Calculated properties

Compound, Symmetry, Method, ε_elec from r2SCAN
Mg₃Al₂Si₆O₁₈, Cccm, r²SCAN, 2.34
RbTlSe, R3m, r²SCAN, 5.46